First-principles data

Within ωB97M-V/SMD//B3LYP-D4, the transition state in the aqueous cleavage of the Zr-O bond of ZrF3-OSi(OH)3 (a cluster model of a silicate of Zr) by acid hydrolysis with H3O⁺ (3 further explicit waters, etchant at 1 mol/L, hydrolysis; at this point: Zr-O breaks) is found to have a Wiberg bond index of the Zr–O bond to the leaving group of 0.14, an IAO atomic charge at the Zr centre of 1.87 e and a charge of the departing O atom in the intrinsic atomic orbital basis of -0.87 e. the fourth transition state in the aqueous cleavage of the Zr-O bond of Zr(OSiH3)2(OH)-OSiH3 (a cluster model of a silicate of Zr) by H2O2 (keeping its O-O bond) (3 further explicit waters, etchant at 1 mol/L, a path on which the metal first binds the new group; at this point: Zr-O breaks) was studied in ωB97M-V/SMD//B3LYP-D4, where its Wiberg bond index of the Zr–O bond to the leaving group equals 0.04, its IAO atomic charge at the Zr centre equals 1.71 e and its charge of the departing O atom in the intrinsic atomic orbital basis equals -0.88 e.